{"compound": "scandium(III) selenide", "space_group": "#164", "method": "HSE06", "calculated monolayer band gap [eV]": 2.31}
{"compound": "ZrLa4N4", "space_group": "#166", "method": "r2SCAN+rVV10", "calculated monolayer band gap [eV]": 0.00}
{"compound": "AlAuTe2", "space_group": "#9", "method": "HSE06", "calculated monolayer band gap [eV]": 2.39}
{"compound": "InYTe3", "space_group": "#40", "method": "HSE06", "calculated monolayer band gap [eV]": 1.61}
{"compound": "Al2Te5", "space_group": "Cmc21", "method": "HSE06", "calculated monolayer band gap [eV]": 1.91}
{"compound": "TaSeBr", "space_group": "#12", "method": "HSE06", "calculated monolayer band gap [eV]": 0.30}
{"compound": "CuSb6O16S2", "space_group": "#2", "method": "r2SCAN+rVV10", "calculated monolayer band gap [eV]": 1.32, "calculated minimum vertical band gap of the free-standing layer [eV]": 1.33, "calculated Eg (monolayer, with SOC) [eV]": 1.31}
{"compound": "YbOBr", "space_group": "P4/nmm", "method": "HSE06", "calculated monolayer band gap [eV]": 3.79}
{"compound": "TiCl2F", "space_group": "#71", "method": "HSE06", "calculated monolayer band gap [eV]": 2.69}
{"compound": "SnSrBr4", "space_group": "#12", "method": "r2SCAN+rVV10", "calculated monolayer band gap [eV]": 2.98, "calculated minimum vertical band gap of the free-standing layer [eV]": 3.27, "calculated Eg (monolayer, with SOC) [eV]": 2.91}
{"compound": "BiSb2", "space_group": "#8", "method": "r2SCAN+rVV10", "calculated monolayer band gap [eV]": 1.29, "calculated minimum vertical band gap of the free-standing layer [eV]": 1.31, "calculated Eg (monolayer, with SOC) [eV]": 0.70}
{"compound": "KPb2C2O6F", "space_group": "#194", "method": "HSE06", "calculated monolayer band gap [eV]": 4.42}